First-principles data

1. gaseous Bi(SiH3)3⁺, doublet, cation of: tris(silyl)bismuth: ωB97X-D3(BJ) Bi-Si distance (center to ligand) 2.603 Å, smallest Si-Bi-Si angle 114 degrees, largest Si-Bi-Si angle 115 degrees
2. a free-standing (100) film of 7 cation layers cut from antipolar orthorhombic (Pbca) HfO2, indexed on a 10.0 × 5.2 × 5.0 Å cell, bare: r2SCAN+rVV10 (remark: not checked against measurements; the k-mesh can miss a band edge) ionisation energy (face with the higher vacuum level) 7.45 eV, ionisation energy (face with the lower vacuum level) 7.23 eV, electron affinity (face with the higher vacuum level) 3.13 eV, electron affinity (face with the lower vacuum level) 2.91 eV, calculated band gap (counting any surface states) 4.32 eV
3. H on O's site in a stack of monoclinic ZrO2(010) between TiN(001) electrodes, 1.8 Å from the electrode's outer plane at interface 1, at a site bonded to 1 Ti + 2 Zr, 9.2×10¹³ per cm²: r²SCAN (remark: one site in one model; the oxide holds a little charge at the Fermi level; only its sign was checked against measurements) shift of the electron barrier (positive if the effective work function rises) -0.06 eV
4. interstitial O at the coincidence interface of C54 TiSi2(001) with Ta-terminated WC-type TaN(0001), one solute atom per 1.38 nm², matched at 7:19 surface cells, rotated by 4.2°, TaN strained by -1.2% and -1.8%, with a the shortest axis and c the longest: r²SCAN (remark: this method missed its lab check; an idealized interface, with no sites tried inside the TaN; the host has moments that may be an artifact; the conductor would break within itself first) Rice-Wang change in the work of separation per solute atom (negative if embrittling) (solute on the TiSi2 fracture surface) -0.40 eV, change in the work of separation per area (solute on the TiSi2 fracture surface) -0.05 J/m²
5. 4H-SiC in P6₃mc, Be_C, C(k) site, total magnetization 1 μ_B (q = +3) and 0 μ_B (q = +2): r²SCAN (remark: it has rearranged away from the named sites; a lower electronic state was found; such values missed their lab check) relaxation energy (charge +3, from the geometry of charge +2) 0.62 eV, Huang Rhys factor (charge +3, from the geometry of charge +2) 16, effective phonon energy (charge +3, along the +3/+2 configuration coordinate) 35 meV, relaxation energy (charge +2, from the geometry of charge +3) 0.64 eV, Huang Rhys factor (charge +2, from the geometry of charge +3) 14, effective phonon energy (charge +2, along the +3/+2 configuration coordinate) 41 meV
6. thermal ALD of CoAl on Al/Co-terminated CoAl(110) from Co(iPr-amd)2, then Al(CH3CH(CH2)CH3)3, doses: 10 Pa for 2 s then 100 Pa for 10 s, with 5 s purges, iPr-amd: N,N'-diisopropylacetamidinate: a mean-field microkinetic model on optB88-vdW//rev-vdW-DF2 (worse than guessing on published processes) (remark: this model missed its lab check; the precursor already loosens a ligand as it lands; the model has no sink for the precursor's carbon, so any that stays limits growth; no growth of CoAl, with solid AlN favoured; that may be false, as this functional puts deposition too far uphill) net Al growth per cycle (200 °C) 0.00 atoms/nm², net Co growth per cycle (200 °C) 0.00 atoms/nm², net Al growth per cycle (300 °C) 0.00 atoms/nm², net Co growth per cycle (300 °C) 0.00 atoms/nm²
7. W(110) with adsorbed WOBr₂: rev-vdW-DF2 (remark: some starts fell apart, so it may be short-lived) shortest bond from adsorbate W to surface W 2.52 Å, shortest bond from adsorbate Br to surface W 2.79 Å, shortest bond from adsorbate O to surface W 2.10 Å, longest W-Br bond length within the adsorbate 2.62 Å, W-O bond length within the adsorbate 2.12 Å
8. attack of HF(aq) that breaks the Si–N bond of Si(NH₂)₂(OH)-N(SiH₃)₂ (a cluster representing silicon nitride), with 3 extra explicit water molecules and 1 M etchant, via an associative route: ωB97M-V/C-PCM//B3LYP-D4 (remark: this method missed its lab check; in ωB97M-V/SMD it lies below a neighboring minimum, so is no barrier from that side) Gibbs energy of the fourth transition state relative to the separated reactants (H transfer, 25 °C) 11.9 kJ/mol
9. α-Al₂O₃, Ga_Al, q = -2, Ga relaxed off-site, no electron–phonon scattering, defect density 1e20 cm⁻³, T = 300 K, relaxation time approximation: PBEsol (partly with r2SCAN force constants) + T-matrix and Boltzmann transport (remark: the same calculation in r2SCAN missed its lab check on dopants that give free carriers; the defect's scattering is probably a little low; may not be converged in the phonon mesh) phonon frequency (below which 50% of the heat is carried) 4.2 THz, phonon mean free path (below which 50% of the heat is carried) 38 nm
10. 2H-WS₂ (P63/mmc) substitutionally doped with arsenic to 5.7×10²⁰ cm⁻³ (1.56% of the sulfur sites), bulk layered compound, periodic impurities in the neutral charge state, lattice vectors from r2SCAN+rVV10 before doping, SOC off: HSE06 on r2SCAN+rVV10 geometries (remark: not checked against measurements) shift of the valence band edge on doping (aligned at the host's cores) 0.116 eV, spectral weight kept by the valence band edge 97 %, share of the valence band edge on As 1.6 %, shift of the conduction band edge on doping (aligned at the host's cores) 0.018 eV, spectral weight kept by the conduction band edge 98 %, share of the conduction band edge on As 0.3 %
11. an antiparallel bilayer of PtS2 sliding from AbC AcB to AbC BaC stacking, sites lettered from the bottom, anions in capitals: LDA (remark: not checked against measurements) 2D elastic constant C11 of one layer 89.9 N/m, 2D elastic constant C12 of one layer 24.9 N/m
12. gaseous Rh(NH2), name: amidorhodium: ωB97X-D3(BJ) Hirshfeld charge on the Rh atom 0.20 e, Hirshfeld charge on the amido ligand -0.20 e, Hirshfeld spin population on the Rh atom 1.72, Hirshfeld spin population on the amido ligand 0.28
13. polar orthorhombic (Pca21) Hf0.5Zr0.5O2 with Fe on 12.5% of the cation sites and compensating vacancies on 3.12% of the O sites, stress-free, one quasi-random Hf14Zr14Fe4O62 cell, uniform polarization reversal with the polar and spacer layers swapping roles: r2SCAN+rVV10 (remark: not checked against measurements; an electronic state is unsure) switching barrier 70.7 meV per formula unit, energy of the reversed state relative to the start, with the dopants left in place 44.6 meV per formula unit, spontaneous polarization (half the charge switched along c) 44.5 μC/cm²
14. initially clean anatase TiO₂(101) after adsorption of 3.4 HCl/nm², A = 1.16 nm² per surface cell: r2SCAN+rVV10 number of broken back bonds in the cell 0.0
15. polar orthorhombic ZrO₂ (space group 29) with a cation-site Sn fraction of 6.25%, zero stress, one Zr₃₀Sn₂O₆₄ SQS supercell, coherent switching, oxygen moving across the cation planes, Pbcm pathway: r2SCAN+rVV10 mean travel of the anions relative to the cations 0.712 Å, effective charge of an anion over its travel -2.03 e
16. amorphous In-Ga-Zn oxide (In:Ga:Zn = 4:1:1), O atom (bonded to 4 In; to 3 In without the defect; 2.42 Å from the defect) at interstitial H (charge -1; as H on metal; nearest metals In at 1.8 Å, In at 2.0 Å, In at 2.4 Å, In at 3.2 Å and In at 3.6 Å): r²SCAN (remark: such values missed their lab check; a learned potential made the glass; the structure isn't a minimum in HSE06; usually not the lowest form at this charge; includes a lasting rearrangement of the glass) quadrupole coupling C_Q of ¹⁷O 2.81 MHz, field-gradient asymmetry η 0.40